DFT results

| formula | case | method | remark | change in E_ads with respect to the pristine surface (positive = less strongly bound) [eV] |
|---|---|---|---|---|
| NH3 adsorbed on Mo(110) precovered with 1.7 (CH3)3CN per nm² | 1.75 nm² cell | rev-vdW-DF2 | this method missed its lab check on clean surfaces; the clean surface's cell may differ in width | 0.09 |
| Ru(dmbd)(CO)3 adsorbed on Ru(0001) precovered with 7.5 O per nm² | 1.59 nm² cell, dmbd: 2,3-dimethylbutadiene | optB88-vdW//rev-vdW-DF2 | the same calculation in rev-vdW-DF2 missed its lab check on clean surfaces; an adsorbed state may be short-lived; a ligand is bound by another atom than usual | 1.31 |